## Cl/Si(110), band of the Si-Cl stretch of Cl bonded to Si (one mode per cell) at the reacting site before the step H(g) + Cl* → HCl(g) (at a surface Si atom), slab model with a cell area of 1.3 nm²
r2SCAN+rVV10 results
remark: not checked against measurements; this method's intensities are noisy on Si and Ge, and weak ones by twofold or more
infrared intensity (per cell, field normal to the surface): 6.8 km/mol